Q: What does DFT-r2SCAN give for a neutral aluminum vacancy defect (Vac_Al) (next to 8 Al, 3 Ti and 1 W) in Al9WNbTi in Cm, no. 8 (36-atom host supercell)?
A: The density of states within about 0.4 eV of the Fermi level is 0.291 states/eV per atom.

Q: What does DFT-r2SCAN give for Ru7Ba2O18 in P-1, no. 2?
A: The density of states within about 0.4 eV of the Fermi level is 0.599 states/eV per atom.

Task: estimate the DFT-PBEsol result for Co6AgCu in C2/m.
Answer: density of states within about 0.4 eV of the Fermi level 1.181 states/eV per atom, spin polarisation near the Fermi level -72.56 % and largest spin moment on one atom 1.721 μB

Task: estimate the optB86b-vdW result for Co2NiTe4 in I4_1/amd, no. 141.
Answer: density of states within about 0.4 eV of the Fermi level 0.450 states/eV per atom

Task: estimate the DFT-PBEsol result for a substitutional cobalt impurity at the palladium site (Co_Pd) (next to 6 Hg and 3 La) in HgPdLa in P31m, no. 157 (1/9 substitution).
Answer: density of states within about 0.4 eV of the Fermi level 0.716 states/eV per atom, spin polarisation near the Fermi level -3.26 %, net spin moment of the cell 0.334 μB and largest spin moment on one atom 0.393 μB

Task: estimate the DFT-r2SCAN result for a neutral Sb-on-Fe antisite in BaFe4Sb12 in Im-3 (34-atom cell).
Answer: density of states within about 0.4 eV of the Fermi level 0.266 states/eV per atom, spin polarisation near the Fermi level -18.35 %, net spin moment of the cell 1.061 μB and largest spin moment on one atom 0.562 μB

Task: estimate the DFT-r2SCAN result for a neutral palladium vacancy defect (Vac_Pd) (site 3 of 4) in BiCu2Pd9 in P4/mmm, no. 123 (24-atom host supercell).
Answer: density of states within about 0.4 eV of the Fermi level 0.799 states/eV per atom

Task: estimate the SG4 result for Ru3TaB in Pm-3m, no. 221.
Answer: density of states within about 0.4 eV of the Fermi level 0.307 states/eV per atom

Task: estimate the BEEF-vdW result for Ga3Pd4La2Si in C222, no. 21.
Answer: density of states within about 0.4 eV of the Fermi level 0.610 states/eV per atom

Q: What does DFT-PBEsol give for MnFePt2Ni8 in C2/m?
A: The density of states within about 0.4 eV of the Fermi level is 1.128 states/eV per atom, the spin polarisation near the Fermi level is -38.03 %, the shear modulus (Hill average) is 106.2 GPa, the Young's modulus (Hill average) is 275.5 GPa, the highest zone-centre vibration of the computed cell is 285.4 cm⁻¹ and the largest spin moment on one atom is 3.247 μB.

Q: What does DFT-r2SCAN give for a substitutional copper impurity at the nickel site (Cu_Ni) (4-fold site) in Ni3RuLa2Si4 in P-4m2, no. 115 (16.7% Cu doping)?
A: The density of states within about 0.4 eV of the Fermi level is 0.497 states/eV per atom.

Q: What does DFT-PBEsol give for a substitutional platinum impurity at the cobalt site (Pt_Co) (site 3 of 6) in Cu7AgCo6 in Amm2, no. 38 (16.7% Pt doping)?
A: The density of states within about 0.4 eV of the Fermi level is 0.779 states/eV per atom, the spin polarisation near the Fermi level is -49.63 %, the net spin moment of the cell is 7.79 μB and the largest spin moment on one atom is 1.651 μB.

Q: What does DFT-PBEsol give for a neutral tantalum vacancy defect (Vac_Ta) in Ta2Ba3O7 in I4/mmm, no. 139 (24-atom host supercell)?
A: The density of states within about 0.4 eV of the Fermi level is 0.351 states/eV per atom.

Q: What does HISS give for SrAg3Ga2 in P6/mmm?
A: The density of states within about 0.4 eV of the Fermi level is 0.371 states/eV per atom.

Q: What does v2-sregTM give for Bi2Pd4Ba in P4_2/mnm, no. 136?
A: The density of states within about 0.4 eV of the Fermi level is 0.562 states/eV per atom.

Q: What does DFT (LDA) give for a neutral tellurium vacancy defect (Vac_Te) (3-fold site) in SnTi4Te8 in I-4m2, no. 119 (26-atom host supercell)?
A: The density of states within about 0.4 eV of the Fermi level is 0.753 states/eV per atom, the spin polarisation near the Fermi level is 22.89 %, the net spin moment of the cell is 5.469 μB and the largest spin moment on one atom is 0.912 μB.

Task: estimate the r2SCAN+SOC result for a substitutional tantalum impurity at the hafnium site (Ta_Hf) in AlIr2HfSr in I-4m2, no. 119 (1/5 substitution).
Answer: density of states within about 0.4 eV of the Fermi level 0.514 states/eV per atom

Task: estimate the HISS result for a substitutional copper impurity at the zinc site (Cu_Zn) in Zn2Pd5Si in Pbam, no. 55 (1/8 substitution).
Answer: density of states within about 0.4 eV of the Fermi level 0.194 states/eV per atom

Task: estimate the DFT-PBEsol result for Sc8As2SeS5 in Immm, no. 71.
Answer: density of states within about 0.4 eV of the Fermi level 0.469 states/eV per atom and energy of mixing from Sc4AsSe3 and Sc4AsS3 in the Cmmm structure 9.128 meV/atom

Q: What does DFT-r2SCAN give for a neutral barium vacancy defect (Vac_Ba) in InBaO3 in Pm-3m, no. 221 (35-atom host supercell)?
A: The density of states within about 0.4 eV of the Fermi level is 1.037 states/eV per atom.

Task: estimate the DFT-r2SCAN result for Ru3Ta2 in I4/mmm, no. 139.
Answer: density of states within about 0.4 eV of the Fermi level 0.616 states/eV per atom

Q: What does DFT-HSE06 give for MoTa5 in C2/m, no. 12?
A: The density of states within about 0.4 eV of the Fermi level is 0.825 states/eV per atom.

Task: estimate the optB88-vdW result for Ta substituting for V (site 2 of 2) in NbV4B6 in Cmmm (1 in 16).
Answer: density of states within about 0.4 eV of the Fermi level 0.359 states/eV per atom

Task: estimate the DFT-r2SCAN result for Mo2W3Nb3 in R-3m, no. 166.
Answer: density of states within about 0.4 eV of the Fermi level 0.533 states/eV per atom

Task: estimate the DFT-r2SCAN result for Al substituting for In in phi-AgIn2 in I4/mcm (25% Al).
Answer: density of states within about 0.4 eV of the Fermi level 0.357 states/eV per atom

Q: What does DFT-r2SCAN give for a substitutional antimony impurity at the tantalum site (Sb_Ta) in Ta4Ba3O12 in Im-3m, no. 229 (1/8 substitution)?
A: The density of states within about 0.4 eV of the Fermi level is 0.095 states/eV per atom.

Q: What does rev-vdW-DF2 give for a substitutional gallium impurity at the zinc site (Ga_Zn) in ZnC in P6_3/mmc, no. 194 (6.25% Ga doping)?
A: The density of states within about 0.4 eV of the Fermi level is 0.146 states/eV per atom.

Q: What does DFT-PBEsol give for a neutral Sc vacancy (site 3 of 3) in Sc5AsTe5 in C2/m (33-atom cell)?
A: The density of states within about 0.4 eV of the Fermi level is 0.302 states/eV per atom.

Task: estimate the DFT-r2SCAN result for Ir substituting for Al in Co2AlSi2 in P-3m1 (1 in 6).
Answer: density of states within about 0.4 eV of the Fermi level 0.443 states/eV per atom

Task: estimate the vdW-DF result for Nb5AsTe2 in P1 (middle pair).
Answer: density of states within about 0.4 eV of the Fermi level 0.639 states/eV per atom

Task: estimate the HSE03 result for a substitutional niobium impurity at the zirconium site (Nb_Zr) in Pt3RuZr2Si4 in P-4m2, no. 115 (1/8 substitution).
Answer: density of states within about 0.4 eV of the Fermi level 0.248 states/eV per atom

Task: estimate the DFT-HSE06 result for a substitutional hafnium impurity at the bismuth site (Hf_Bi) in anti-ThCr2Si2-type BiLa2O2 (1/5 substitution).
Answer: density of states within about 0.4 eV of the Fermi level 0.047 states/eV per atom